DFT results

With DFT (LDA), we obtain for wurtzite AlN alloyed with Zn and Ta at 16.7% and 8.33% of the cation sites, respectively (no applied stress, one SQS realization with cell contents Al$_{36}$Zn$_{8}$Ta$_{4}$N$_{48}$) an ε$_{11}$^S (static, ⊥ c) of 9.32 and a static relative permittivity ε$_{r}$ along c at constant strain of 11.24. Calculations on Ge-site Cr (Cr$_\text{Ge}$) in zinc-blende Ge$_{0.5}$Si$_{0.5}$ [F-43m, #216] with DD-RSH-CAM yield a nearest-neighbour distance d$_{NN}$ of Cr (neighbour: Si), charge 0 of 2.45 angstrom, a distance of the Cr atom from the lattice site, charge 0 of 0.17 angstrom, a nearest-neighbour distance d$_{NN}$ of Cr (neighbour: Si), charge -1 of 2.41 angstrom and a distance of the Cr atom from the lattice site, charge -1 of 0.10 angstrom. With hybrid DFT (HSE06), we obtain for a Si dangling bond (backed by three Si) near the interface of HfSiO4 on Si(001) (0.6 Å into the Si from interface 2, the lower (001) face of Si against HfSiO4) (remark: one site in one model; shallow levels aren't counted) an equilibrium trap charge state with E$_{F}$ at E$_{v}$ of Si of 1 e and a most stable charge state for a Fermi level at the Si conduction-band edge of -1 e. Calculations on Ta((CH3)3CN)(HN(CH3)2)(N(CH3)2)N adsorbed on N-terminated ε-TaN(10-11) with rev-vdW-DF2 yield a closest Ta(ads)–N(surf) contact of 2.07 angstrom, a nearest-neighbor distance from adsorbate Ta to surface Ta of 2.99 angstrom, a closest C(ads)–Ta(surf) contact of 2.77 angstrom, a closest N(ads)–Ta(surf) contact of 2.01 angstrom, a longest C-C bond length in the adsorbate of 1.55 angstrom and a max. Ta-N bond length (adsorbate) of 2.35 angstrom. With scalar-relativistic r2SCAN, we obtain for an isolated pair of neutral He and Ge atoms (lowest electronic state found, spin-unrestricted) a N↑ − N↓ at 1.3 Å separation of 2, a N↑ − N↓ at 1.4 Å separation of 2, a N↑ − N↓ at 1.5 Å separation of 2, a N↑ − N↓ at 1.6 Å separation of 2, a N↑ − N↓ at 1.8 Å separation of 2 and a N↑ − N↓ at 2 Å separation of 2. With harmonic transition-state theory on rev-vdW-DF2, we obtain for the reaction Ru(EtCp)2* → Ru(cyclo[C(CHCH3)CHCHCHCH])(EtCp)* + H* on Ru(0001) precovered with 3.8 NH per nm² (A = 1.59 nm²) (remark: this method missed its lab check on clean surfaces' barriers; may be too fast, as any rise to the separated fragments isn't counted) a decadic logarithm of the forward rate coefficient in s⁻¹ at 200 °C of 7.4, a decadic logarithm of the forward rate coefficient in s⁻¹ at 300 °C of 8.4 and a decadic logarithm of the forward rate coefficient in s⁻¹ at 400 °C of 9.1. With r2SCAN + spin-orbit coupling + Boltzmann transport with a constant relaxation time, we obtain for Y$_{3}$Ge$_{5}$ [Fdd2, #43] (r²SCAN geometry, a < c < b setting) (remark: the same calculation in r2SCAN missed its lab check on Hall coefficients for a constant mean free path; a component's sign depends on the scattering that is assumed; so anisotropic that a polycrystal's value can lie far from the mean) an ordinary low-field Hall coefficient R$_{H}$ for B ∥ a at 295 K (negative for electrons) of 1.22 ×10⁻¹⁰ m³/C, a 295 K ordinary Hall coeff. (low field, B along b, − for electrons, + for holes) of -0.701 ×10⁻¹⁰ m³/C, a weak-field ordinary Hall constant at 295 K for a c-axis field (positive if hole-like) of 8.77 ×10⁻¹⁰ m³/C and a direction-averaged ordinary low-field Hall coefficient R$_{H}$ at 295 K (negative for electrons) of 3.10 ×10⁻¹⁰ m³/C. With LAK on r2SCAN geometries, we obtain for an O atom (bonded to 1 In and 2 Ga at 1.87 to 2.13 Å) in amorphous InGaZnO4 (cooled at 270 K/ps) (defect-free, quenched sample 3) (remark: such values missed their lab check; a learned potential made the glass) a ¹⁷O quadrupole coupling C_Q (eQV_zz/h) of 3.68 MHz.